Simulation summary

r²SCAN+rVV10 with HSE06 band edges predicts that a vacancy on the selenium sublattice (VSe) in Hg₃Se₂Cl₂ (I2₁3) (growth conditions giving the lowest defect formation energy) (remark: further charges may be stable) has a formation energy with the Fermi level at midgap of 0.90 eV.
HSE predicts that Rb₂Se₂(101̄0) surface (P6̄2m) (Rb-terminated, with 2 Se, Rb and Rb₂Se₂ beneath, from the bulk band edges) has an electron affinity of 2.3 eV.
r²SCAN gives the (010) surface of Ca2MgCrN4 (Pmn21) (ending in Ca2N2 over MgCr) a surface energy per unit area of 1.0 J/m^2.
HSE predicts that hafnium-site tantalum neighboring hafnium-site lanthanum (TaHf–LaHf) in ordered Hf₀.₅Zr₀.₅O₂ (Pc) (ordered alloy phase) (remark: some electrons of La_Hf–Ta_Hf(-4) may be the host's own; some electrons of La_Hf–Ta_Hf(-5) may be the host's own; La_Hf–Ta_Hf(-5) may not be converged) has a (4-/5-) charge transition level above the VBM of 5.32 eV and a (4-/5-) charge transition level below the CBM of 0.27 eV.
r²SCAN gives half-Heusler LiZnN(3 1 1) surface (terminated by a half-occupied layer of Li, with N beneath, from the bulk band edges) an ionization potential of 3.2 eV.
r²SCAN predicts that the (11-20) surface of ScCo3B2 (P6/mmm) (ending in 2 Co over ScCoB2) has an E_vac − E_F of 4.2 eV.
r²SCAN gives the (001) surface of SrRu2As2 (I4/mmm) (ending in half a plane of Sr over As) an E_vac − E_F of 1.6 eV.
r²SCAN predicts that Ca₄As₂S(1 0 1) surface (I4̄2d) (terminated by a half-occupied layer of As, with CaS beneath, from the bulk band edges) has an ionization potential of 4.0 eV.